Calculations on the bond-breaking step Si(CH3)(CHCH2)* → SiCHCH2* + CH3* on η2-CuAl(001) (b < c < a) terminated in Al/Cu with RPBE//rev-vdW-DF2 (remark: not checked against measurements) yield a reaction energy (each species adsorbed separately) of 0.29 eV. With optB88-vdW//rev-vdW-DF2, we obtain for the reaction Ru(dmbd)(CO)3* + O* → Ru(CO)3* + CH3C(CH2)C(CH3)CH2O* on Ru(10-15) (dmbd: 2,3-dimethylbutadiene) (remark: this method puts whole depositions too far uphill) a reaction energy (each species adsorbed separately) of 0.23 eV. With r2SCAN+rVV10, we obtain for the etch step (*Si)(*SiH)Si(OH)2 + H2O2(g) → (*Si)Si(OH)3 + *SiH(OH) (H2O2 breaking the Si-Si chain bond; once the site has reacted with 1 H2O) on Si(110) with a single hydrogen atom chemisorbed on each first-layer silicon atom (1.25 nm² cell) (remark: not checked against measurements) a reaction energy (from the separated reactants to the product) of -4.67 eV and a reaction energy (from the separated reactants to the product, at the best site found) of -4.85 eV. Calculations on decomposition of adsorbed Mo(N(CH3)2)2 to Mo(N(CH3)2)* + N(CH3)2* on the Si-terminated Mo5Si3(110) slab with optB88-vdW//rev-vdW-DF2 (remark: this method puts whole depositions too far uphill) yield a reaction energy (each species adsorbed separately) of -0.49 eV. With optB88-vdW//rev-vdW-DF2, we obtain for the reaction Ni(NO)* → Ni* + NO* on Al-terminated Ni2Al3(10-11) (remark: this method puts whole depositions too far uphill; a ligand is bound by another atom than usual) a reaction energy (each species adsorbed separately) of -1.13 eV. Calculations on the reaction P-O + CH3OH → P-OCH3 + H-O of one molecule with one P-O bond in phosphosilicate glass (P/Si molar ratio 0.125, simulated as Si32P4O74) (at one 1.56 Å bond picked as typical, with the attacked P bonded to 4 O, and the leaving O to 1 P and 1 Si at an angle of 144° to the bond) with rev-vdW-DF2 on r2SCAN+rVV10 geometries (remark: the same calculation in r2SCAN+rVV10 missed its lab check on reaction energies; the glass is a bond-switching model) yield a reaction energy (from the free gas and the empty glass, negative if favourable) of -0.03 eV. With r2SCAN+rVV10, we obtain for the etch step (*N)2(*NH)SiBr + HCl(g) → (*N)2(*NH)SiCl + HBr(g) (HCl replacing Br) on β-Si3N4(0001) with a mixed termination of 6.0 NH2 nm⁻² and 6.0 NH nm⁻² (1.50 nm² cell) (remark: not checked against measurements) a reaction energy (from the separated reactants to the separated products) of -0.04 eV. Calculations on the etch step Cl2(g) → Cl (on 1 As) + Cl (on 1 Ga) (Cl2 breaking its Cl-Cl bond) on bare In0.5Ga0.5As(110) (1.46 nm² cell) with HSE06-D3(BJ)//r2SCAN+rVV10 (remark: not checked against measurements; the alloy is an ordered stand-in) yield a reaction energy (from the separated reactants to the product) of -2.89 eV. Calculations on the etch step HBr(g) → Br (on 1 Y) + H (on 1 O) (HBr splitting its H-Br bond, starting over Y and O) on surface-fluorinated bixbyite Y2O3(111) (F coverage: 9.3 atoms/nm²) (1.94 nm² cell) with r2SCAN+rVV10 (remark: not checked against measurements; the surface has many forms, and lower ones may exist) yield a reaction energy (from the separated reactants to the product) of -1.79 eV. Calculations on the reaction Hf(NH3)CpCl2* → Hf(HCl)(NH2)CpCl* on Hf/N-terminated HfN(100) with RPBE//rev-vdW-DF2 (remark: this method puts whole depositions too far uphill) yield a reaction energy (each species adsorbed separately) of 1.52 eV. With rev-vdW-DF2, we obtain for the reaction Ru(Me-amd)2* + H* → Ru(Me-amd)* + HMe-amd* on Al/Ru-terminated RuAl(110) (HMe-amd: N,N'-dimethylacetamidine, Me-amd: N,N'-dimethylacetamidinate) (remark: this method puts whole depositions too far uphill) a reaction energy (each species adsorbed separately) of 0.92 eV. With RPBE//rev-vdW-DF2, we obtain for PF* → F* + P* on Rh(100) (remark: not checked against measurements) a reaction energy (each species adsorbed separately) of 0.54 eV. Calculations on the etch step (*Ge)GeH3 → *GeH + GeH2(g) (GeH2 leaving; once the site has reacted with 2 H2) on Si0.5Ge0.5(100)-(2×1):H (one H per dimer atom) (1.22 nm² cell) with HSE06-D3(BJ)//r2SCAN+rVV10 (remark: r2SCAN+rVV10 missed its lab check on desorption; may include the relief of strain in an etched pit; one random arrangement of the alloy) yield a reaction energy (to the separated products) of 2.28 eV. With r2SCAN on r2SCAN+rVV10 geometries, we obtain for the reaction Te-O + H2O → Te-OH + H-O of one molecule with one Te-O bond in amorphous TeO2 (at one 2.13 Å bond picked for a low transition state, with the attacked Te bonded to 4 O, and the leaving O to 2 Te at an angle of 112° to the bond) (remark: the same calculation in r2SCAN+rVV10 missed its lab check on reaction energies; a learned potential made the glass) a reaction energy (from the free gas and the empty glass, negative if favourable) of -0.32 eV. Calculations on the reaction Si-H + H2S → Si-SH + H2 of one molecule with one Si-H bond in hydrogenated amorphous SiC with 42 atomic percent hydrogen (simulated as Si40C44H60) (mean over 3 typical bonds) with r2SCAN+rVV10 (remark: this method missed its lab check on reaction energies; the glass is a bond-switching model) yield a reaction energy (from the free gas and the empty glass, with the by-product removed to the gas, negative if favourable) of 0.38 eV. Calculations on the reaction Si-O + HBr → Si-Br + H-O of one molecule with one Si-O bond in H-free amorphous silicon oxycarbide with 9 at.% C (Si42C10O64 model) (mean over 3 typical bonds) with PBE0-D3(BJ) on r2SCAN+rVV10 geometries (remark: the same calculation in r2SCAN+rVV10 missed its lab check on reaction energies; the glass is a bond-switching model; at some sites the attacked bond doesn't fully break) yield a reaction energy (from the free gas and the empty glass, negative if favourable) of 1.12 eV. Calculations on the reaction Cl* + H* → HCl (ligand's removal by adsorbed hydrogen; following HCl → Cl* + H*) on clean Pt(111) (1.07 nm² cell) with rev-vdW-DF2//r2SCAN+rVV10 (remark: not checked against measurements; its electronic state is in doubt) yield a reaction energy (to the separated products) of 0.90 eV, a reaction energy (to the adsorbed products, before desorption) of 0.65 eV and a desorption energy of the gaseous product of 0.25 eV. Calculations on NH3* dissociation to NH2* + H* on Cl/Mo(321) with 7.2 Cl atoms/nm² (1.11 nm² cell) with RPBE//rev-vdW-DF2 (remark: not checked against measurements) yield a reaction energy (each species adsorbed separately) of -0.39 eV. With PBE0-D3(BJ) on r2SCAN+rVV10 geometries, we obtain for the reaction Si-O + H2 → Si-H + H-O of one molecule with one Si-O bond in Si30B8O72 glass (a borosilicate with cation ratio B:Si = 4:15) (at one 1.62 Å bond picked as typical, with the attacked Si bonded to 4 O, and the leaving O to 2 Si at an angle of 136° to the bond) (remark: the same calculation in r2SCAN+rVV10 missed its lab check on reaction energies; the glass is a bond-switching model) a reaction energy (from the free gas and the empty glass, negative if favourable) of 1.21 eV. With r2SCAN on r2SCAN+rVV10 geometries, we obtain for the reaction Si-O + H2S → Si-SH + H-O of one molecule with one Si-O bond in organosilicate glass (SiCOH) with CH3/Si = 1/3 (Si30C10O55H30 model) (mean over 3 typical bonds) (remark: the same calculation in r2SCAN+rVV10 missed its lab check on reaction energies; the glass is a bond-switching model; at some sites the attacked bond doesn't fully break) a reaction energy (from the free gas and the empty glass, negative if favourable) of 1.64 eV. With RPBE//rev-vdW-DF2, we obtain for N2O* → NO* + N* on Ir(111) precovered with 2.9 PF3/nm² (1.03 nm² cell) (remark: not checked against measurements) a reaction energy (each species adsorbed separately) of -1.09 eV. With r2SCAN+rVV10//rev-vdW-DF2, we obtain for the reaction H2* → 2 H* on Si-terminated C54-TiSi2(111) precovered with 17.6 H per nm² (1.36 nm² cell) (remark: not checked against measurements; the surface itself rearranges; the layer has a lower arrangement that the search missed; the search may have missed a lower arrangement of the layer; may include a further rebuilding of the surface) a reaction energy (each species adsorbed separately) of -0.53 eV. With r2SCAN+rVV10, we obtain for the reaction N2H4(g) + H* → N2H3* + H2(g) (exchange with a surface group; the molecule's H atom bonds to the surface group's H atom, and the rest of the molecule stays on the surface) at a surface Al atom on AlN(0001) covered with H (H on three top atoms in four, 1.00 nm² cell) (remark: not checked against measurements; other bonds change too) a reaction energy (from the separated reactants to the separated products) of -3.28 eV, a reaction energy (from the separated reactants to the adsorbed products, before desorption) of -3.64 eV and a desorption energy of the gaseous product of 0.36 eV. Calculations on adsorbed SiH4 reacting with adsorbed I to give adsorbed SiH3 plus adsorbed HI on the Si-terminated (10-12) surface of TaSi2 precovered with 6.5 I per nm² (1.53 nm² cell) with optB88-vdW//rev-vdW-DF2 (remark: not checked against measurements; the surface itself rearranges; an adsorbed state may be short-lived; the layer rearranges into a higher form than its reference, and a lower one may exist; the search may have missed a lower arrangement of the layer) yield a reaction energy (each species adsorbed separately) of 0.79 eV. Calculations on the reaction O-H* + O-Ta(NMe2)4* → (O)2Ta(NMe2)3* + HNMe2 (later ligand exchange; following O-H* + Ta(NMe2)5 → O-Ta(NMe2)4* + HNMe2; the grafted Ta is bonded to one O of the surface) on α-cristobalite SiO2(101) with 4.9 single silanols per nm² (1.63 nm² cell) with HSE06-D3(BJ)//r2SCAN+rVV10 (remark: not checked against measurements) yield a reaction energy (to the separated products) of -0.27 eV, a reaction energy (to the separated products, at the best site found) of -0.35 eV, a reaction energy (to the adsorbed products, before desorption) of -0.79 eV and a desorption energy of the gaseous product of 0.53 eV. Calculations on Si3H8* → SiH3SiH2SiH2* + H* on the Si-terminated NiSi2(111) surface with 1.7 PF3/nm² preadsorbed (1.15 nm² cell) with RPBE//rev-vdW-DF2 (remark: not checked against measurements; an adsorbed state may be short-lived) yield a reaction energy (each species adsorbed separately) of -0.88 eV. Calculations on the reaction Ni(Cp)* → Ni* + (Cp)* on Al-terminated NiAl(100) with RPBE//rev-vdW-DF2 (remark: this method puts whole depositions too far uphill) yield a reaction energy (each species adsorbed separately) of 0.19 eV. With RPBE//rev-vdW-DF2, we obtain for SiBr3I* → SiBr2I* + Br* on Si-terminated HfSi(210) (b < c < a) (remark: not checked against measurements; an adsorbate has partly split; a pose with a barely broken bond is lower) a reaction energy (each species adsorbed separately) of -0.96 eV. Calculations on *MoN(PF3)2 → *MoN(PF3) + *PF3 on β-Mo2N(001) (Mo/N-terminated) with optB88-vdW//rev-vdW-DF2 (remark: this method puts whole depositions too far uphill; a ligand is bound by another atom than usual) yield a reaction energy (each species adsorbed separately) of 0.00 eV. With r2SCAN on r2SCAN+rVV10 geometries, we obtain for the reaction Si-N + HCl → Si-Cl + H-N of one molecule with one Si-N bond in Si2N2O glass (at one 1.73 Å bond picked for a low transition state, with the attacked Si bonded to 1 O and 3 N, and the leaving N to 3 Si at angles of 93° and 156° to the bond) (remark: the same calculation in r2SCAN+rVV10 missed its lab check on reaction energies; a learned potential made the glass; the attacked bond doesn't fully break) a reaction energy (from the free gas and the empty glass, negative if favourable) of 0.35 eV. With r2SCAN+rVV10//rev-vdW-DF2, we obtain for the bond-breaking step that turns adsorbed SiH3I into adsorbed SiH3 plus iodine adatom on Co/Si-terminated CoSi2(110) (remark: not checked against measurements) a reaction energy (each species adsorbed separately) of -0.52 eV. Calculations on the reaction Si-OH + CH3OH → Si-OCH3 + H2O of one molecule with one Si-OH bond in amorphous SiO2 network averaging 1/6 OH group per Si atom (model stoichiometry Si36O75H6) (at one 1.61 Å bond picked for a low transition state, with the attacked Si bonded to 4 O, and the leaving O to 1 H and 1 Si at an angle of 120° to the bond) with rev-vdW-DF2 on r2SCAN+rVV10 geometries (remark: the same calculation in r2SCAN+rVV10 missed its lab check on reaction energies; the glass is a bond-switching model) yield a reaction energy (from the free gas and the empty glass, with the by-product removed to the gas, negative if favourable) of -0.09 eV.